Calculations on YZr3 [P63/mmc, hexagonal] with PBEsol yield a volume of 24.1 Å³ per atom. Calculations on a sheet of WMoS3Se [Pmc21] (2 layers) with HSE06+D3 (remark: doubtful) yield an ionization potential of 6.14 eV. Calculations on the (010) surface of Ti3ZnAl [Cmcm] (10.3 Å film) with vdW-DF-cx yield a calculated band gap of 0.00 eV. Calculations on Zr2CoPd3Ge3 [Amm2, orthorhombic] with PET-OMat-S (machine-learned potential) yield a formation energy of -0.59 eV per atom.